Computed values

Formula & Symmetry & Method & Result \\
\hline
Rh2VNb & P4/mmm, no. 123 & r2SCAN meta-GGA & field gradient Vzz (Nb) -3.04 ×10²¹ V/m²; field gradient's asymmetry (Nb) 0.08; quadrupole coupling size (Nb) 23.5 MHz; highest NQR line (Nb) 3.92 MHz; field gradient Vzz (V) 1.78 ×10²¹ V/m²; field gradient's asymmetry (V) 0.23 \\
Ta10Ge6C & P-31m, no. 162 & r2SCAN meta-GGA & field gradient Vzz (Ge) 9.25 ×10²¹ V/m²; field gradient's asymmetry (Ge) 0.84; quadrupole coupling size (Ge) 43.9 MHz; highest NQR line (Ge) 6.87 MHz; field gradient Vzz (C) -0.12 ×10²¹ V/m²; field gradient's asymmetry (C) 0.00 \\
SnAg2Se3 & Fdd2, no. 43 & r2SCAN+rVV10 & field gradient Vzz (Sn) -8.71 ×10²¹ V/m²; field gradient's asymmetry (Sn) 0.44 \\
Sn2ZnPdBa & P4/nmm, no. 129 & r2SCAN meta-GGA & field gradient Vzz (Ba) 6.05 ×10²¹ V/m²; field gradient's asymmetry (Ba) 0.00; quadrupole coupling size (Ba) 34.5 MHz; highest NQR line (Ba) 17.3 MHz; field gradient Vzz (Pd) -3.04 ×10²¹ V/m²; field gradient's asymmetry (Pd) 0.00 \\
PdI2O6 & Pbca, no. 61 & r2SCAN+rVV10 & field gradient Vzz (I) -57.1 ×10²¹ V/m²; field gradient's asymmetry (I) 0.13; quadrupole coupling size (I) 950 MHz; highest NQR line (I) 284 MHz \\
PdAsSe & P2_13, no. 198 & r2SCAN meta-GGA & field gradient Vzz (As) 15.0 ×10²¹ V/m²; field gradient's asymmetry (As) 0.00; quadrupole coupling size (As) 113 MHz; highest NQR line (As) 56.4 MHz; field gradient Vzz (Se) 13.2 ×10²¹ V/m²; field gradient's asymmetry (Se) 0.00 \\
Pb3K2I8 & C2/m, no. 12 & r2SCAN+rVV10 & field gradient Vzz (K) -0.84 ×10²¹ V/m²; field gradient's asymmetry (K) 0.31; quadrupole coupling size (K) 1.23 MHz; highest NQR line (K) 0.623 MHz \\
C10H12CuN6S2 & P21/c & r2SCAN+rVV10 & field gradient Vzz (Cu) -8.00 ×10²¹ V/m²; field gradient's asymmetry (Cu) 0.26; quadrupole coupling size (Cu) 42.6 MHz; highest NQR line (Cu) 21.5 MHz; field gradient Vzz (S) 20.2 ×10²¹ V/m²; field gradient's asymmetry (S) 0.04 \\
MnFe2 & Cmcm & r2SCAN meta-GGA & field gradient Vzz (Mn) 2.36 ×10²¹ V/m²; field gradient's asymmetry (Mn) 0.47; quadrupole coupling size (Mn) 18.8 MHz; highest NQR line (Mn) 5.42 MHz \\
CoMg2Y & P-1, no. 2 & r2SCAN meta-GGA & field gradient Vzz (Y) -6.58 ×10²¹ V/m²; field gradient's asymmetry (Y) 0.50; field gradient Vzz (Co) -2.83 ×10²¹ V/m²; field gradient's asymmetry (Co) 0.03; quadrupole coupling size (Co) 28.7 MHz; highest NQR line (Co) 6.16 MHz \\
RuTi3O8 & Immm, no. 71 & r2SCAN meta-GGA & field gradient Vzz (Ru) 17.4 ×10²¹ V/m²; field gradient's asymmetry (Ru) 0.31; quadrupole coupling size (Ru) 194 MHz; highest NQR line (Ru) 57.1 MHz \\
Al3Ga4ZnSr2 & P-4m2, no. 115 & r2SCAN meta-GGA & field gradient Vzz (Sr) 1.98 ×10²¹ V/m²; field gradient's asymmetry (Sr) 0.28; quadrupole coupling size (Sr) 14.6 MHz; highest NQR line (Sr) 2.42 MHz; field gradient Vzz (Zn) -2.97 ×10²¹ V/m²; field gradient's asymmetry (Zn) 0.00 \\
Co8W & I4/mmm, no. 139 & r2SCAN meta-GGA & field gradient Vzz (W) -8.17 ×10²¹ V/m²; field gradient's asymmetry (W) 0.00 \\
Ag3PSe4 & I-42m, no. 121 & r2SCAN+rVV10 & field gradient Vzz (P) 0.054 ×10²¹ V/m²; field gradient's asymmetry (P) 0.00; field gradient Vzz (Se) 43.5 ×10²¹ V/m²; field gradient's asymmetry (Se) 0.04 \\
La2YS3 & I4/mmm & r2SCAN meta-GGA & field gradient Vzz (La) 3.28 ×10²¹ V/m²; field gradient's asymmetry (La) 0.00; quadrupole coupling size (La) 16.3 MHz; highest NQR line (La) 3.50 MHz; field gradient Vzz (Y) -5.19 ×10²¹ V/m²; field gradient's asymmetry (Y) 0.00 \\
TlInZrSe3 & P21/m & r2SCAN+rVV10 & field gradient Vzz (Tl) -1.41 ×10²¹ V/m²; field gradient's asymmetry (Tl) 0.72; field gradient Vzz (In) -7.85 ×10²¹ V/m²; field gradient's asymmetry (In) 0.12; quadrupole coupling size (In) 146 MHz; highest NQR line (In) 24.4 MHz \\
NaMg(SO4)F·2H2O & P2_1/m, no. 11 & r2SCAN meta-GGA & field gradient Vzz (Na) -0.90 ×10²¹ V/m²; field gradient's asymmetry (Na) 0.35; quadrupole coupling size (Na) 2.26 MHz; highest NQR line (Na) 1.15 MHz; field gradient Vzz (Mg) -0.98 ×10²¹ V/m²; field gradient's asymmetry (Mg) 0.70 \\
Mg4SiTe6 & Cc, no. 9 & r2SCAN+rVV10 & field gradient Vzz (Si) -0.54 ×10²¹ V/m²; field gradient's asymmetry (Si) 0.62 \\
In2Ag2TeS3 & C2, no. 5 & r2SCAN+rVV10 & field gradient Vzz (Te) -27.9 ×10²¹ V/m²; field gradient's asymmetry (Te) 0.61 \\
Pt3CrV & C2/c, no. 15 & r2SCAN meta-GGA & field gradient Vzz (V) 2.08 ×10²¹ V/m²; field gradient's asymmetry (V) 0.25; quadrupole coupling size (V) 2.61 MHz; highest NQR line (V) 0.556 MHz; field gradient Vzz (Cr) -0.97 ×10²¹ V/m²; field gradient's asymmetry (Cr) 0.76 \\
Cs2AgGdCl6 & Fm-3m & r2SCAN+rVV10 & field gradient Vzz (Cs) 0.00 ×10²¹ V/m²; field gradient Vzz (Ag) 0.00 ×10²¹ V/m²; field gradient Vzz (Gd) 0.00 ×10²¹ V/m²; field gradient Vzz (Cl) 5.15 ×10²¹ V/m²; field gradient's asymmetry (Cl) 0.00; quadrupole coupling size (Cl) 10.2 MHz \\
Au3CuLa4 & Pmm2, no. 25 & r2SCAN meta-GGA & field gradient Vzz (Cu) 3.05 ×10²¹ V/m²; field gradient's asymmetry (Cu) 0.20; quadrupole coupling size (Cu) 16.2 MHz; highest NQR line (Cu) 8.18 MHz \\
orthorhombic perovskite RuPbO3 & Pnma, no. 62 & r2SCAN meta-GGA & field gradient Vzz (Pb) -9.03 ×10²¹ V/m²; field gradient's asymmetry (Pb) 0.62 \\
Ag3Sr4Ge & Pmm2, no. 25 & r2SCAN meta-GGA & field gradient Vzz (Ge) -8.93 ×10²¹ V/m²; field gradient's asymmetry (Ge) 0.40; quadrupole coupling size (Ge) 42.3 MHz; highest NQR line (Ge) 6.96 MHz \\